bare bixbyite In2O3(111) surface, ligand transfer O* + SOBr2 → O-SOBr* + Br*, which hands Br to a top In atom (originally bonded to 5 O), 1.78 nm² slab cell | r2SCAN+rVV10 | Bader charge of the reacting In atom at the transition state 1.91 e | Bader charge of the reacting O atom at the transition state -1.14 e | Bader charge of the reacting S atom at the transition state 1.67 e | Bader charge of the reacting Br atom at the transition state -0.34 e
bare InP(110) surface, etch step CCl4(g) → CCl3 (near the surface, with no covalent bond to it) + Cl (on 1 In) (CCl4 breaking its C-Cl bond), 1.47 nm² slab cell | r2SCAN+rVV10 | Bader charge of the reacting In atom at the transition state 1.04 e | Bader charge of the reacting C atom at the transition state 0.47 e | Bader charge of the reacting Cl atom at the transition state -0.52 e